Co(0001) (clean surface), F atom (bonded to Hf, and to Co of the surface; one of 2 alike) of intact adsorbed HfF4, surface concentration Γ = 1.19 nm⁻² by r²SCAN ΔSCF on r²SCAN+rVV10 geometries (remark: its lab check passed, but had no case like this) => F 1s binding energy (referenced to the Fermi level, calibrated to one measured line) 684.09 eV
chlorine transfer from adsorbed SiCl2F2 to the Si-terminated HfSi(210) surface (b < c < a setting) to form adsorbed SiClF2 by optB88-vdW//rev-vdW-DF2 (remark: the same calculation in rev-vdW-DF2 missed its lab check; DFT didn't follow the whole path) => energy barrier for the surface reaction from the adsorbed initial state 0.35 eV, transition-state energy referenced to the vapor-phase reactant -0.28 eV
tetragonal (P42/nmc) ZrO2 with Nd on 6.25% of the cation sites and compensating vacancies on 1.56% of the O sites, clamped to the polar phase's (001) plane at 0% biaxial strain, in its own lowest orientation, one quasi-random Zr30Nd2O63 cell by DFT (LDA) (remark: not checked against measurements) => shortest pseudocubic lattice parameter 5.039 angstrom, median of the three pseudocubic lattice parameters 5.056 angstrom, pseudocubic long-axis length 5.234 angstrom
gas-phase ion-pair formation e⁻ + VHEt3 → VEt3⁺ (rearranged) + H⁻ + e⁻ by ωB97M-V//ωB97X-D3(BJ) (remark: not checked against measurements) => thermochemical threshold at 0 K 7.70 eV
interphase-boundary diffusion of Cl along coincidence-matched Rh(111)/N-terminated WC-prototype TaN(0001), coincidence-site match of 16:13 surface cells, θ = 13.9°, TaN strain 1.5%, 1.5% by RPBE (remark: the same calculation in r2SCAN missed its lab check; an idealized interface) => activation enthalpy of diffusion in the [-101] direction, including any defect formation enthalpy 1.70 eV, activation enthalpy of diffusion in the [1-21] direction, including any defect formation enthalpy 1.70 eV, activation energy difference relative to bulk diffusion, along the easiest direction -0.90 eV, segregation-corrected activation energy difference, Q_gb + E_seg − Q_bulk (easiest direction) -2.73 eV
ordered GeSe0.75S0.25 (P-1), substitutional Ru impurity at the Ge site (Ru_Ge), ordered alloy, 2i site coordinated by 1 S and 2 Se, mean distance 2.53 Å by r²SCAN+rVV10 with HSE06 band edges => q_max (stable charge states) 0.00 e, lower end of the stable charge-state range -2 e
zinc blende CdTe, substitutional C impurity at the Cd site (C_Cd) by r²SCAN+rVV10 => Q_Bader(C), q = +2 -0.79 e, Q_Bader(C), q = +1 -0.62 e, Q_Bader(C), q = 0 -0.47 e
first Si-N cleavage intermediate (silicon nitride cluster model Si(NH2)2(OH)-N(SiH3)2, etching species H2F3⁻, aqueous), 3 further explicit waters, etchant at 1 mol/L, associative path; at this point: adduct by ωB97M-V/SMD//B3LYP-D4 => WBI(Si–N_leaving) 0.66, IAO partial charge of the central Si 1.81 e, IAO charge on the leaving N -1.34 e, Wiberg index of the Si–F bond just formed 0.49
second transition state in the aqueous oxidation of the Ge-Si bond of GeH2-Si on an edge of a ten-atom cage cut from silicon and capped with H, as on a (100) face, with Si elsewhere (a cluster model of SiGe) by H2O2, 3 further explicit waters, etchant at 1 mol/L, multistep oxidation; at this point: Ge-O forms, Ge-Si breaks, O-O breaks and H transfer by B3LYP-D4/C-PCM => Ge–Si distance to the leaving group 2.514 angstrom, abs(ν_imag) 450 cm-1, length of the forming Ge–O bond 2.554 angstrom, angle of the bond being formed to the leaving-group bond 41 deg
the reaction CCHCHCHC* → CHCHCHC* + C* on Ir(111) precovered with 3.9 N per nm², 1.03 nm² cell by harmonic transition-state theory on RPBE//rev-vdW-DF2 (remark: the barrier may be too high, as the path starts above the reactants' lowest state; the saddle has no imaginary mode on a rigid slab; the layer rearranges into a higher form than its reference, and a lower one may exist) => log10(k_f/s⁻¹) at 200 °C -7.0, log10(k_f/s⁻¹) at 300 °C -3.5, log10(k_f/s⁻¹) at 400 °C -1.1, base-10 logarithm of the per-site reverse rate constant in s⁻¹ at 300 °C and unit coverages 9.3
PtAl2 (Fm-3m), cubic fluorite phase, [211] tensile loading, zero lateral and shear stresses by DFT (r2SCAN) (remark: past the first instability in r2SCAN) => lowest vibrational frequency of a small supercell strained 7.5% in tension (rigid translations removed, imaginary shown as negative) -0.85 THz
HfSiO4 (I4_1/amd), complex of a substitutional Al impurity at the Si site and a substitutional F impurity at the O site (Al_Si–F_O), charge -1, spin 1/2, about Cs symmetry, nucleus: Si with 4 O at 1.60 to 1.63 Å, 3.6 Å from the atom with the most spin by PBEsol on HSE06 geometries (remark: this charge is never the stable one) => atomic spin population (Voronoi partitioning) 0.011 electrons
pristine (010) facet of β-phase Ga2O3, surface Ga atom (bonded to 3 O, and to Cl of the adsorbate; level with the adsorbate-free surface's top heavy atom) beside reacted BCl3 (split into BCl2 (on Ga and O) and Cl (on Ga)), surface concentration Γ = 0.73 nm⁻² by HSE06 ΔSCF on r²SCAN+rVV10 geometries (remark: its lab check passed, but had no case like this; the surface is metastable, as it has a lower form; its calibration, in a metal, may not carry over; other products may be lower) => BE(Ga 2p3/2) relative to E_vac of the surface prior to adsorption (single-line experimental calibration) 1124.30 eV
alpha-cristobalite SiO2 (101) surface carrying 4.9 × 10¹⁴ single silanols/cm², band of the O-H stretch of OH bonded to Si and Zr (one mode per cell) at the reacting site before the step Zr-O-H* + HfCl4 → Zr-O-HfCl3* + HCl (earlier: ZrCl4 binds at O-H and loses Cl as HCl, then H2O replaces the grafted group's Cl with OH, releasing HCl (three times)), cell area 1.6 nm² by r²SCAN+rVV10 (remark: not checked against measurements) => surface-normal component of the infrared intensity per cell 13 km/mol
H_i defect in amorphous In-Ga-Sn-Zn oxide (In:Ga:Sn:Zn = 2:1:1:2), O bonded to In ×2, Sn ×1 and Zn ×1, mean of such sites by DFT (r2SCAN) (remark: a learned potential made the glass; not checked against measurements) => energy relative to the average O site, charge +1 -0.06 eV
amorphous Ni5Al3, melt-quenched, begun with parallel moments by LDA on PBEsol geometries (remark: a learned potential made the glass) => mean on-site moment magnitude 0.00 μ_B, maximum atomic magnetic moment magnitude 0.00 μ_B
pristine (0001) facet of β-phase Si3N4, Si atom (bonded to 3 H and Si; 2.5 Å above the adsorbate-free surface's top heavy atom) of intact adsorbed Si2H6, surface concentration Γ = 0.67 nm⁻² by HSE06 ΔSCF on r²SCAN+rVV10 geometries (remark: not checked against measurements; the surface is metastable, as it has a lower form; at best metastable, as a reacted form is lower) => Si 2p3/2 core-level shift with respect to Si bound to 3 H and another Si in gaseous Si2H6 -0.49 eV
Ti (P63/mmc), free-standing 0.78 nm diameter [10-10] nanowire, 14 atoms per repeat by PBEsol on rescaled r²SCAN geometries (remark: this method missed its lab check on elements' work functions; partly reconstructed from the ideal cut) => work function 3.68 eV
Ru(0001) (clean), band of the torsion of CH3 bonded to three Ru (one mode per cell) at the reacting site after the step OMe* → O* + CH3* (earlier: OMe is adsorbed alone), cell area 1.0 nm² by r²SCAN+rVV10 (remark: not checked against measurements; the product may have lower forms) => surface-normal component of the infrared intensity per cell 0.0 km/mol
m-ZrO2, complex of a substitutional C impurity at the O site and a substitutional Sr impurity at the Zr site (C_O–Sr_Zr), most stable configuration of each charge state by hybrid DFT (HSE06) (remark: not checked against measurements) => ΔE_form at ε_vol = -1.5% (hydrostatic), q = +2, E_F at VBM 255 meV, ΔE_form at ε_vol = +1.5% (hydrostatic), q = +2, E_F at VBM -290 meV, change in defect formation energy at -2% biaxial strain in the (001) plane for charge state +2, with the Fermi level at the VBM 210 meV, change in defect formation energy at +2% biaxial strain in the (001) plane for charge state +2, with the Fermi level at the VBM -394 meV, formation energy relative to the unstrained crystal at -1% strain under [100] uniaxial stress, charge +2, Fermi energy at the valence band edge 6 meV, formation energy relative to the unstrained crystal at +1% strain under [100] uniaxial stress, charge +2, Fermi energy at the valence band edge -25 meV
amorphous mixed oxide of indium, gallium and zinc in the atomic proportions 3:1:1, Ga atom (bonded to 4 O; to 5 O without the defect; 2.11 Å from the defect) at an O vacancy (charge +2; the missing O was bonded to 2 In and 1 Ga; nearest metals Ga at 2.1 Å, In at 2.2 Å, In at 2.3 Å, In at 3.2 Å and Zn at 3.3 Å) by HSE06 on r²SCAN geometries (remark: such values missed their lab check; a learned potential made the glass; includes a lasting rearrangement of the glass; the sign means little, as η is near 1) => gallium-71 quadrupolar coupling C_Q -8.3 MHz
gaseous Mn(MeCp)(CO), name: carbonyl(methylcyclopentadienyl)manganese by CCSD(T)//ωB97X-D3(BJ) (remark: spin-contaminated) => ionization energy (adiabatic) 5.94 eV
amorphous Ga-Zn oxide (Ga:Zn = 1:5), 14 O atoms (those within 4 Å of the defect) at an O vacancy holding one H (charge -1; as H on metal; the missing O was bonded to 4 Zn; nearest metals Zn at 1.6 Å, Zn at 1.7 Å, Zn at 1.7 Å, Zn at 2.2 Å and Zn at 3.5 Å) by DFT (r2SCAN) (remark: not checked against measurements; a learned potential made the glass; metals trap two of the electrons, and in HSE06 such forms are almost never as stable as charge +1; without the cell's charged background, about 0.2 eV higher per unit of positive charge) => average initial-state O 1s core-level binding energy shift relative to the same atoms in the defect-free structure -0.13 eV
amorphous Ta2O5 with 4.7 OH per nm², reaction O-Zr(C5H5)(NMe2)2* + H2O → O-Zr(C5H5)(NMe2)(OH)* + HNMe2 (co-reactant's ligand exchange; following O-H* + ZrCp(NMe2)3 → O-Zr(C5H5)(NMe2)2* + HNMe2; the grafted Zr is bonded to one O of the surface; one surface proton has also moved), 1.27 nm² cell by RPBE//r²SCAN+rVV10 (remark: not checked against measurements; one patch of a glass that a learned potential made; other bonds change too; the starting surface has a lower form) => E(separated products) − E(separated reactants) -0.80 eV, reaction energy to the adsorbed product state, referenced to the separated reactants, before desorption -0.48 eV, desorption energy of the gaseous product -0.33 eV
InP (F-43m), interstitial Ni at the core of the 30° Shockley partial dislocation with P core atoms, Burgers vector 1/6⟨112⟩, line along ⟨110⟩, glide plane (111), core structure: glide set, with its core atoms paired along the line, one defect per 16.7 Å of line by DFT (r2SCAN) => d_NN(Ni) at the dislocation core, q = -1 2.16 angstrom, Löwdin charge on Ni at the dislocation core in charge state -1 0.62 e, m_Hirshfeld(Ni) at the dislocation core, q = -1 0.71 μ_B, distance from the dislocation core center to the most stable site, q = -1 0.5 angstrom, excess Voronoi cell volume in the defect-free core at its preferred segregation site (charge state -1) 0.7 %
Zn at the Σ11 (113)[1-10] symmetric tilt grain boundary in bcc Mo, Mo substitutional site, 2.0 Å off the boundary plane, 1 solute/0.99 nm² by DFT (r2SCAN) (remark: this method missed its lab check) => energy of the segregated solute minus that of the solute on a substitutional site in bulk Mo -0.25 eV
amorphous mixed oxide of indium, gallium and zinc in the atomic proportions 1:3:6, Zn atom (bonded to 4 O at 1.90 to 2.07 Å), quenched structure 8, no defects by r²SCAN with semicore states (remark: such values missed their lab check; a learned potential made the glass) => ⁶⁷Zn quadrupolar coupling constant C_Q -26.6 MHz
gaseous SbH2(NCO), name: dihydrido(isocyanato)antimony by binary-encounter-Bethe (BEB) theory on G0W0 levels//ωB97X-D3(BJ) (remark: this method missed its lab check) => maximum total EI cross section 9.78 Å²
a-GaZnO (Ga:Zn = 5:1), O atom (bonded to 3 Ga; 3.07 Å from the defect) at an O vacancy (charge 0; the missing O was bonded to 2 Ga and 1 Zn; nearest metals Ga at 1.6 Å, Ga at 1.7 Å, Zn at 2.6 Å, Ga at 3.0 Å and Ga at 3.3 Å) by DFT (r2SCAN) (remark: not checked against measurements; a learned potential made the glass; with the core hole its sign may differ) => initial-state chemical shift of the O 1s binding energy from its mean in the defect-free film -0.35 eV, initial-state contribution to the O 1s binding energy shift, referenced to the same atom with no defect present -0.26 eV
nitrided SiO2/Si(001), Si atom (bonded to 3 O at 1.61 to 1.62 Å and 1 Cl at 2.00 Å; bonded to the added Cl; 5.6 Å into the amorphous SiO2 from the other interface) at a Si dangling bond (backed by three O) with added Cl (charge 0; 5.7 Å into the amorphous SiO2 from the interface) in a stack by HSE06 ΔSCF (remark: atoms' shifts narrowly missed their lab check; one small model of the interface; the frozen core made Si's shifts 12% too large in test molecules; includes this model's interface dipole) => Si 2p CLS vs. the average BE inside defect-free Si 4.22 eV
the gas-phase protolysis Sc(OH)Cl2 + H2O → Sc(OH)2Cl + HCl by r²SCAN-D4//ωB97X-D3(BJ) (remark: the same calculation in ωB97M-V missed its lab check on transition metals' reaction enthalpies) => 298 K reaction enthalpy 37.7 kJ/mol
4H-SiC (P63mc), O on C's site next to interstitial H, on the quasi-cubic site of C, net spin 1 μB at charge 0 and 0 μB at charge -1, in a metastable form at charge 0 by hybrid DFT (HSE06) (remark: one vibration describes it poorly; such barriers missed their lab check, and real ones can be far lower) => classical barrier for electron capture at charge state 0 (configuration-coordinate diagram) 0.28 eV